Within rev-vdW-DF2, single Rh atom on unsupported 1H-phase TaS2 monolayer with one Ta atom removed (relaxed adsorption geometry) (remark: the same calculation in r2SCAN+rVV10 missed its lab check) is found to have an absolute out-of-plane displacement from the sheet mid-plane of 2.14 Å. Within r2SCAN+rVV10, Ru adatom on free-standing 1H-WSe2 monolayer with a WSe_6 vacancy, one W removed with all six nearest Se (relaxed adsorption geometry) (remark: this method missed its lab check) is found to have an absolute out-of-plane displacement from the sheet mid-plane of 0.00 Å. Within r2SCAN+rVV10, Mo adatom on a free-standing 1T-SnS2 monolayer with a nearest-neighbour S divacancy across the layer, one vacancy in the top and one in the bottom face (relaxed adsorption geometry) (remark: this method missed its lab check) is found to have an absolute out-of-plane displacement from the sheet mid-plane of 1.19 Å. Pt adatom on a free-standing graphene sheet with a C monovacancy edged by 3 N dopants, one on each rim site (relaxed adsorption geometry) was studied in r2SCAN+rVV10 (remark: this method missed its lab check), where its absolute out-of-plane displacement from the sheet mid-plane equals 1.61 Å. one Cr atom on free-standing graphene with a single C vacancy (where it lands) was studied in r2SCAN+rVV10 (remark: this method missed its lab check), where its absolute out-of-plane displacement from the sheet mid-plane equals 1.25 Å. single Mg atom on freestanding monolayer h-BN with a tetravacancy (one B and its three nearest neighbours missing) (activated state for permeation through the membrane) was studied in r2SCAN+rVV10, where its absolute out-of-plane displacement from the sheet mid-plane equals 0.00 Å, its Bader charge of Mg equals 1.62 e, its Mg magnetic moment (Hirshfeld) equals 0.28 Bohr magnetons, its net spin moment equals 2 Bohr magnetons, its closest Mg–B distance equals 2.32 Å and its E_def of the sheet equals 0.40 eV. Within r2SCAN+rVV10, one Sb atom on free-standing monolayer 1H-MoS2 with two S vacancies, one in each face and as close as they can be (at the transition state for passing through) is found to have an absolute out-of-plane displacement from the sheet mid-plane of 0.00 Å, a Bader charge of Sb of -0.10 e, a Sb magnetic moment (Hirshfeld) of 0.00 Bohr magnetons, a net spin moment of 1 Bohr magnetons, a closest Sb–Mo distance of 2.50 Å and an E_def of the sheet of 4.99 eV. Within r2SCAN+rVV10, isolated Bi atom on suspended pristine graphene (relaxed adsorption geometry) (remark: this method missed its lab check) is found to have an absolute out-of-plane displacement from the sheet mid-plane of 3.58 Å. one Ne atom on free-standing graphene with a 21.8° tilt boundary of pentagons and heptagons (transition-state structure for through-plane transport) was studied in r2SCAN+rVV10, where its distance from the centre plane of the sheet equals 0.13 Å, its lateral separation from the defect centre equals 0.03 Å, its Bader charge on Ne equals -0.07 e, its d_min(guest Ne–sheet C) equals 1.75 Å, its pore widening, taken as the average in-plane shift of the nearest atoms away from the guest equals 0.18 Å and its maximum displacement of the membrane atoms equals 1.02 Å. Within r2SCAN+rVV10, one Nb atom on free-standing graphene with a six-atom hole (one ring) whose 6 rim atoms each carry one F (where it lands) (remark: this method missed its lab check) is found to have an absolute out-of-plane displacement from the sheet mid-plane of 1.89 Å. Ir adatom on a free-standing 1T-PtS2 monolayer with a nearest-neighbour S divacancy across the layer, one vacancy in the top and one in the bottom face (relaxed adsorption geometry) was studied in r2SCAN+rVV10 (remark: this method missed its lab check), where its absolute out-of-plane displacement from the sheet mid-plane equals 1.44 Å. Within r2SCAN+rVV10, one Au atom on free-standing monolayer 1H-MoS2 with a 21.8° tilt boundary of pentagons and heptagons, with Mo-Mo bonds (at the transition state for passing through) is found to have an absolute out-of-plane displacement from the sheet mid-plane of 0.00 Å, a Bader charge of Au of -0.33 e, an Au magnetic moment (Hirshfeld) of 0.13 Bohr magnetons, a net spin moment of 1 Bohr magnetons, a closest Au–S distance of 2.48 Å and a closest Au–Mo distance of 2.51 Å. one Au atom on free-standing single-layer h-BN with a tetravacancy (one N and its three neighbours) having 6 H-terminated rim atoms, one H each (relaxed adsorption geometry) was studied in r2SCAN+rVV10 (remark: this method missed its lab check), where its absolute out-of-plane displacement from the sheet mid-plane equals 2.23 Å. Nb single atom on pristine 1T-phase SnS2 monolayer, free-standing (relaxed adsorption geometry) was studied in r2SCAN+rVV10 (remark: this method missed its lab check), where its absolute out-of-plane displacement from the sheet mid-plane equals 2.40 Å. Within rev-vdW-DF2, single Re adatom on a free-standing pristine 1H-NbS2 monolayer (activated state for permeation through the membrane) is found to have an absolute out-of-plane displacement from the sheet mid-plane of 0.10 Å, a Bader charge of Re of 0.67 e, a Re magnetic moment (Hirshfeld) of 0.00 Bohr magnetons, a net spin moment of 0 Bohr magnetons, a closest Re–S distance of 2.37 Å and a closest Re–Nb distance of 2.52 Å. Within r2SCAN+rVV10, one Sb atom on free-standing monolayer h-BN with a six-atom hole (one ring) (where it lands) (remark: this method missed its lab check) is found to have an absolute out-of-plane displacement from the sheet mid-plane of 0.00 Å. Ga on free-standing divacancy graphene (at its most stable site) was studied in r2SCAN+rVV10, where its absolute out-of-plane displacement from the sheet mid-plane equals 0.02 Å, its Bader charge of Ga equals 1.29 e, its Ga magnetic moment (Hirshfeld) equals 0.00 Bohr magnetons, its net spin moment equals 0 Bohr magnetons and its closest Ga–C distance equals 1.94 Å. Within r2SCAN+rVV10, Mo single atom on pristine 1T-phase PtS2 monolayer, free-standing (at its most stable site) is found to have an absolute out-of-plane displacement from the sheet mid-plane of 0.48 Å, a Bader charge of Mo of 1.48 e, a Mo magnetic moment (Hirshfeld) of 1.25 Bohr magnetons, a net spin moment of 2 Bohr magnetons, a closest Mo–S distance of 2.27 Å and a closest Mo–Pt distance of 2.55 Å. Within r2SCAN+rVV10, single copper atom on free-standing graphene with a four-atom vacancy centred on one C with its three neighbours, its 6 edge atoms each bonded to one H (activated state for permeation through the membrane) is found to have an absolute out-of-plane displacement from the sheet mid-plane of 0.62 Å, a Bader charge of Cu of 0.59 e, a Cu magnetic moment (Hirshfeld) of 0.03 Bohr magnetons, a net spin moment of 1 Bohr magnetons, a closest Cu–H distance of 1.82 Å and a closest Cu–C distance of 2.03 Å. isolated Cs atom on free-standing monolayer 1H-MoS2 containing a tilt grain boundary of misorientation angle 21.8° made of 5- and 7-membered rings with Mo-Mo homoelemental bonds (activated state for permeation through the membrane) was studied in r2SCAN+rVV10, where its absolute out-of-plane displacement from the sheet mid-plane equals 0.00 Å, its Bader charge of Cs equals 0.64 e, its Cs magnetic moment (Hirshfeld) equals 0.07 Bohr magnetons, its net spin moment equals 1 Bohr magnetons, its closest Cs–Mo distance equals 2.69 Å and its closest Cs–S distance equals 3.10 Å. Within r2SCAN+rVV10, single Mn adatom on a free-standing pristine GaS monolayer (relaxed adsorption geometry) (remark: this method missed its lab check) is found to have an absolute out-of-plane displacement from the sheet mid-plane of 4.12 Å. Re single atom on pristine 1T-phase SnS2 monolayer, free-standing (activated state for permeation through the membrane) was studied in r2SCAN+rVV10, where its absolute out-of-plane displacement from the sheet mid-plane equals 0.13 Å, its Bader charge of Re equals 0.55 e, its Re magnetic moment (Hirshfeld) equals 0.52 Bohr magnetons, its net spin moment equals 1 Bohr magnetons, its closest Re–S distance equals 2.12 Å and its closest Re–Sn distance equals 2.57 Å. Ta adatom on a free-standing 1T-PtS2 monolayer with a nearest-neighbour S divacancy across the layer, one vacancy in the top and one in the bottom face (relaxed adsorption geometry) was studied in r2SCAN+rVV10 (remark: this method missed its lab check), where its absolute out-of-plane displacement from the sheet mid-plane equals 1.25 Å. Within r2SCAN+rVV10, single In atom on free-standing ML 1H-MoS2 with a pair of nearest-neighbour vacant S columns (relaxed adsorption geometry) (remark: this method missed its lab check) is found to have an absolute out-of-plane displacement from the sheet mid-plane of 2.98 Å. single Fe adatom on a free-standing pristine GaS monolayer (at its most stable site) was studied in r2SCAN+rVV10, where its absolute out-of-plane displacement from the sheet mid-plane equals 0.00 Å, its Bader charge of Fe equals 0.02 e, its Fe magnetic moment (Hirshfeld) equals 1.92 Bohr magnetons, its net spin moment equals 2 Bohr magnetons and its closest Fe–Ga distance equals 2.40 Å. Within r2SCAN+rVV10, one Li atom on free-standing monolayer h-BN with a four-atom hole (one N and its three neighbours) (at its deepest site) is found to have an absolute out-of-plane displacement from the sheet mid-plane of 0.04 Å, a Bader charge of Li of 0.93 e, a Li magnetic moment (Hirshfeld) of 0.01 Bohr magnetons, a net spin moment of 3 Bohr magnetons, a closest Li–N distance of 2.06 Å and a closest Li–B distance of 2.37 Å. Within rev-vdW-DF2, one Ag atom on a free-standing 1H-TaS2 monolayer with a top-bottom S vacancy pair at the closest possible separation (relaxed adsorption geometry) (remark: the same calculation in r2SCAN+rVV10 missed its lab check) is found to have an absolute out-of-plane displacement from the sheet mid-plane of 2.12 Å. W adatom on free-standing 1H-MoS2 monolayer with a MoS_6 vacancy, one Mo removed with all six nearest S (relaxed adsorption geometry) was studied in r2SCAN+rVV10 (remark: this method missed its lab check), where its absolute out-of-plane displacement from the sheet mid-plane equals 0.36 Å. Within r2SCAN+rVV10, Cu adatom on free-standing 1H-WSe2 monolayer with a WSe_6 vacancy, one W removed with all six nearest Se (relaxed adsorption geometry) (remark: this method missed its lab check) is found to have an absolute out-of-plane displacement from the sheet mid-plane of 0.00 Å. free-standing defect-free H-phase WSe2 monolayer with one Al adatom, at 6% biaxial tensile strain (relaxed adsorption geometry) was studied in r2SCAN+rVV10 (remark: this method missed its lab check), where its absolute out-of-plane displacement from the sheet mid-plane equals 3.33 Å. Within r2SCAN+rVV10, single lithium atom on free-standing graphene with a four-atom vacancy centred on one C with its three neighbours, its 6 edge atoms each bonded to one H (activated state for permeation through the membrane) is found to have an absolute out-of-plane displacement from the sheet mid-plane of 0.00 Å, a Bader charge of Li of 0.91 e, a Li magnetic moment (Hirshfeld) of 0.01 Bohr magnetons, a net spin moment of 1 Bohr magnetons, a closest Li–H distance of 1.83 Å and a closest Li–C distance of 2.19 Å. single Na atom on free-standing ML 1H-WSe2 with a pair of nearest-neighbour vacant Se columns (activated state for permeation through the membrane) was studied in r2SCAN+rVV10, where its absolute out-of-plane displacement from the sheet mid-plane equals 0.00 Å, its Bader charge of Na equals 0.81 e, its Na magnetic moment (Hirshfeld) equals 0.04 Bohr magnetons, its net spin moment equals 1 Bohr magnetons, its closest Na–W distance equals 2.83 Å and its E_def of the sheet equals 0.72 eV.